Simulation summary

Calculations on BaPd2Sn (Pmmn, no. 59) with r²SCAN yield a real part of the dielectric function at 633 nm of -3.7 and an ε″(633 nm) of 14.
With r²SCAN, we obtain for TaMn (Pm-3m, no. 221) a real part of the dielectric function at 633 nm of 22 and an ε″(633 nm) of 35.
Calculations on SrZnSb2 (P4/nmm, no. 129) with r2SCAN+rVV10 yield a real part of the dielectric function at 633 nm of 7.3 and an ε″(633 nm) of 4.5.
Calculations on Sr2Pt4As3 (I-4m2) with r²SCAN yield a real part of the dielectric function at 633 nm of 0.42 and an ε″(633 nm) of 16.